First-principles data

r2SCAN + one-dimensional multiphonon theory with HSE06 coupling run on α-Al2O3, H-Ga pair (H_i–Ga_Al), net spin 1 μB at charge -2 and 0 μB at charge -3, in a metastable form at charge -3 (remark: the pair isn't bound at some charges; one charge would lose its carrier to a band; depends on where the coupling is taken; such values missed their lab check badly, and real capture can be far faster) finished: electron capture cross section by direct multiphonon emission at 300 K for the defect in charge state -2 = 2.6e-24 cm²